1. CuInSe₂(110) covered by K₂PtCl₄(001), lattice match 2: r2SCAN+rVV10 with HSE06 band edges valence band step from CuInSe₂ to K₂PtCl₄ -0.947 eV, conduction band step from CuInSe₂ to K₂PtCl₄ 1.38 eV
2. AlSb(110) covered by ScPtSb(110): r2SCAN+rVV10 with HSE06 band edges valence band step from AlSb to ScPtSb 1.21 eV, conduction band step from AlSb to ScPtSb 0.428 eV
3. Cu₃TaS₄(100) covered by SrWO₄(001): r2SCAN+rVV10 with HSE06 band edges valence band step from Cu₃TaS₄ to SrWO₄ -2.91 eV, conduction band step from Cu₃TaS₄ to SrWO₄ 0.194 eV
4. Pmc21 AlGaN2(100) [wurtzite (11-20)] on Pm-3m LaAlO3(100): r2SCAN+rVV10 with HSE06 band edges valence band step from LaAlO₃ to AlGaN₂ 1.79 eV, conduction band step from LaAlO₃ to AlGaN₂ 1.31 eV
5. rhombohedral Al₂O₃(011̄2) covered by Ag₂SiO₃(010): r2SCAN+rVV10 with HSE06 band edges valence band step from Al₂O₃ to Ag₂SiO₃ 1.88 eV, conduction band step from Al₂O₃ to Ag₂SiO₃ -4.30 eV
6. R-3c Fe2O3(0001) on P63/mmc SrIn2P2(0001): r2SCAN+rVV10 with HSE06 band edges valence band step from SrIn₂P₂ to Fe₂O₃ -2.02 eV, conduction band step from SrIn₂P₂ to Fe₂O₃ 0.416 eV
7. ZnTe(110) covered by Al₅C₃N(0001): r2SCAN+rVV10 with HSE06 band edges valence band step from ZnTe to Al₅C₃N -0.115 eV, conduction band step from ZnTe to Al₅C₃N 0.152 eV
8. Ge(111) covered by NdNbO₄(221̄): r2SCAN+rVV10 with HSE06 band edges (remark: 4f levels left out) valence band step from Ge to NdNbO₄ -3.50 eV, conduction band step from Ge to NdNbO₄ 1.01 eV
9. Pmc21 ScAlN2(010) [wurtzite (10-10)] on P-4m2 InGaAs2(100) [zincblende (110)]: r2SCAN+rVV10 with HSE06 band edges valence band step from InGaAs₂ to ScAlN₂ -1.78 eV, conduction band step from InGaAs₂ to ScAlN₂ 1.87 eV
10. BaZrN₂(001) covered by BaO(100): r2SCAN+rVV10 with HSE06 band edges valence band step from BaZrN₂ to BaO -1.05 eV, conduction band step from BaZrN₂ to BaO 0.197 eV
11. orthorhombic SrZrO₃(101) covered by cubic C(100), lattice match 2: r2SCAN+rVV10 with HSE06 band edges valence band step from SrZrO₃ to C 2.28 eV, conduction band step from SrZrO₃ to C 2.29 eV
12. VFeSb(110) covered by Bi₂O₂Se(103): r2SCAN+rVV10 with HSE06 band edges valence band step from VFeSb to Bi₂O₂Se -0.185 eV, conduction band step from VFeSb to Bi₂O₂Se -0.681 eV